Computed values

With r2SCAN+rVV10, we obtain for CrCl$_2$ (space group No. 12) an E$_{exfol}$ of 12.5 meV/Å^2.